Task: estimate the HSE06 result for MnLiF<sub>4</sub> in #14.
Answer: calculated energy gap 4.35 eV

Q: What does r2SCAN give for Co<sub>3</sub>CuS<sub>4</sub> in #121?
A: The formation energy from the elements is -0.45 eV atom⁻¹.

Task: estimate the BEEF-vdW result for C14 Be<sub>2</sub>V.
Answer: formation energy from the elements -0.22 eV atom⁻¹

Task: estimate the r2SCAN+rVV10 result for MoCl<sub>4</sub> in #10.
Answer: maximum magnetic moment on an individual atom 1.37 Bohr magnetons, magnetization 0.19 T, absolute value of the spin polarization at E<sub>F</sub> 100 % and energy change from FM to the most stable non-FM ordering 9 meV per magnetic atom

Task: estimate the HSE06 result for ZnBaO<sub>2</sub> in #152.
Answer: calculated energy gap 3.94 eV

Q: What does r2SCAN+U give for Mn<sub>2</sub>CoF<sub>6</sub> in #15?
A: The cell volume per atom is 11.9 Å^3/atom.

Task: estimate the rev-vdW-DF2 result for AuAgF<sub>4</sub> in #140.
Answer: density 7.02 g/cm³ and energy above the lowest-energy combination of other phases -69 meV atom⁻¹

Q: What does r2SCAN+rVV10 give for HgRb<sub>2</sub>F<sub>4</sub> in #139?
A: The cell volume per atom is 20.2 Å^3/atom.

Q: What does r2SCAN+rVV10 give for Bi<sub>2</sub>O<sub>3</sub> in #45?
A: The calculated min. direct gap is 2.68 eV.
As measured, Bi2O3 (β, tetragonal, P-421c) has a band gap of 2.58 eV.

Task: estimate the r2SCAN result for ordered Hg<sub>0.75</sub>Cd<sub>0.25</sub>Sb in #7.
Answer: formation energy from the elements 0.00 eV atom⁻¹

Q: What does r2SCAN give for SnCuU in #194?
A: The formation energy from the elements is -0.20 eV atom⁻¹.

Q: What does r2SCAN give for Li<sub>2</sub>SiO<sub>3</sub> in #15?
A: The shear elastic modulus is 141 GPa and the elastic modulus is 329 GPa.

Task: estimate the r2SCAN result for rhombohedral Ho₂NiAl₃ in R-3m.
Answer: density 7.06 g/cm³, energy above the lowest-energy combination of other phases 50 meV atom⁻¹ and N(E<sub>F</sub>) 0.56 per eV per atom

Q: What does HSE06 give for MgIn2S4 in Imma?
A: The calculated min. direct gap is 1.98 eV.

Task: estimate the r2SCAN result for ordered In<sub>0.5</sub>Al<sub>0.5</sub>As in #160.
Answer: formation energy from the elements -0.48 eV atom⁻¹

Task: estimate the PBE result for Al<sub>5</sub>NiYSi in #160.
Answer: density 3.40 g/cm³, energy above the lowest-energy combination of other phases 125 meV atom⁻¹, cohesive energy (E<sub>coh</sub>) 4.16 eV atom⁻¹ and N(E<sub>F</sub>) 0.36 per eV per atom

Q: What does r2SCAN+U give for Fe<sub>2</sub>SrO<sub>4</sub> in #82?
A: The density is 3.92 g/cm³ and the energy above the lowest-energy combination of other phases is 79 meV atom⁻¹.

Q: What does PBEsol give for TiP2 in Pnma (compare: mixture)?
A: The PBEsol band gap is 0.00 eV.

Task: estimate the r2SCAN result for Pt<sub>2</sub>NiY in #194.
Answer: formation energy from the elements -0.77 eV atom⁻¹

Q: What does r2SCAN+rVV10 give for MgSiF6 in R-3?
A: The bulk elastic modulus is 32 GPa.

Q: What does HSE06 give for ordered MnBr<sub>1.5</sub>Cl<sub>1.5</sub> in #146?
A: The calculated energy gap is 0.98 eV.

Task: estimate the r2SCAN result for orthorhombic NiBiO<sub>3</sub> in #62.
Answer: density 9.37 g/cm³, energy above the lowest-energy combination of other phases 39 meV atom⁻¹, cohesive energy (E<sub>coh</sub>) 4.23 eV atom⁻¹ and N(E<sub>F</sub>) 0.19 per eV per atom

Q: What does HSE06 give for CsAg3Se2 in C2/m?
A: The calculated energy gap is 1.10 eV.

Task: estimate the r2SCAN result for Ni<sub>5</sub>CaSi<sub>3</sub> in #63.
Answer: magnetization M 0.00 μB per atom